Simulation summary

RPBE ΔSCF on r2SCAN+rVV10 geometries run on adsorbate-free Al (111) facet, surface Al atom (bonded to 8 Al, and to F of the adsorbate; 0.4 Å above the adsorbate-free surface's top heavy atom) beside reacted NF3 (split into N (on Al) and 3 × F (on Al)), at a coverage of 0.91/nm² (remark: its lab check passed, but had no case like this; other products may be lower) finished: core-level Al 2p3/2 binding energy (from the Fermi level, calibrated to one measured line) = 73.19 eV, core-level Al 2p3/2 binding-energy shift (relative to the substrate's own line) = 0.55 eV
HSE06 ΔSCF on r2SCAN+rVV10 geometries run on amorphous Al2O3 with 7.2 F per nm², surface Al atom (bonded to F and 3 O; 1.5 Å below the adsorbate-free surface's top heavy atom) beside reacted SiHCl3 (split into Cl2HSi (on O) and Cl (on Al)), coverage 0.90 per nm² (remark: its lab check passed, but had no case like this; one small patch, and a learned potential made the glass; the surface is metastable, as it has a lower form; its calibration, in a metal, may not carry over; other products may be lower) finished: core-level Al 2p3/2 binding energy (from the vacuum level of the adsorbate-free surface, calibrated to one measured line) = 81.02 eV